crystal	symmetry	case	functional	result
MoAg	P4/nmm	-	PBE	ρλ perpendicular to the c-axis 9.348 10⁻¹⁶ Ω m²; c-axis resistivity–mean free path product 9.515 10⁻¹⁶ Ω m²
NbSnS4	P2/m, No. 10	-	PBE+D3(BJ)	mean bond length between the Nb site and its 6 nearest neighbours 2.481 Å
Zr2GeSiO8	P-4m2, No. 115	+1.5% biaxial strain in the (100) plane	LDA	V/N 24.4 Å³/atom
lutetium monosulfide (LuS)	P63/mmc, No. 194	-	PBE+D3	electronic DOS in a window of about ±0.2 eV centered on the Fermi energy 0.583 states/eV per atom; average band velocity magnitude at E_F 4.676 10⁵ m/s; energy relative to the rock-salt phase 78.72 meV/atom
CuPd2AuSn2	P-3m1, No. 164	-	LDA	computed band gap E_g 0.00 eV
Li2Sr2CTe	Pmn21, No. 31	+0.8% uniaxial strain along [100]	PBEsol	V/N 21.8 Å³/atom
ReSSe	P-3m1, No. 164	-	PBE+D3(BJ)	V/N 17.9 Å³/atom
ZrSe2	P-3m1	-	MACE-MPA-0+D3(BJ) (machine-learned potential)	incompressibility 30 GPa